| compound | symmetry | system | theory | remark | result |
|---|---|---|---|---|---|
| TiNi7 | P-6m2 | - | mBEEF | doubtful: it includes the strain energy of another functional's geometry | formation energy -0.16 eV/atom |
| Pt2Si3 | P-4c2, no. 116 | - | N12 | doubtful: it includes the strain energy of another functional's geometry | formation energy -0.31 eV/atom |
| TiPt8 | I4/mmm | -1% uniaxial strain along [001] | PET-OMat-S (machine-learned potential) | - | energy relative to the unstrained cell 0.592 meV/atom; uniaxial stress, positive in tension -1.232 GPa |
| SrPbCu4O6 | C2/m, no. 12 | ε_[100] = -1.5%, uniaxial | r²SCAN | - | longest distance from Sr to its first shell of neighbours 2.647 Å; mean transverse strain 0.505 % |
| UIr | P21/c | +4.5% uniaxial strain along [010] | CHGNet 0.3.0 (machine-learned potential) | - | energy relative to the unstrained cell 3.620 meV/atom; uniaxial stress, positive in tension 1.264 GPa |
| KTlBiH | P3m1 | on the lattice of KInBiH | r²SCAN | - | elastic constant C44 11.24 GPa; Poisson's ratio (Hill average) 0.274; longitudinal speed of sound in a polycrystal 2.349 km/s; transverse speed of sound in a polycrystal 1.311 km/s; elastic Debye temperature 141.0 K |
| Cu2CdHfSe4 | Fmm2 | - | GW (G₀W₀@r2SCAN) | - | computed band gap 1.54 eV |
| CaLaIrPt | Amm2, no. 38 | - | GGA-PBEsol | - | density 10.35 g/cm³; mean distance to the nearest neighbour 2.839 Å; lattice constant a 4.175 Å; lattice constant b 3.984 Å; lattice constant c 10.93 Å; mean distance from the Pt site to its 2 nearest neighbours 2.710 Å |